Simulation summary

Ti<sub>3</sub>SiC<sub>2</sub>(0001) on a Cu(111) substrate / r2SCAN+rVV10 / work of separation per unit area: 4.30 J/m^2 / shortest nearest-neighbor distance across the interface: 2.50 Å / work function of Ti<sub>3</sub>SiC<sub>2</sub> minus that of Cu: -0.0910 eV
K<sub>2</sub>PtS<sub>2</sub>(011) on a Si(111) substrate, coincidence cell 2 / r2SCAN+rVV10 / shortest nearest-neighbor distance across the interface: 2.29 Å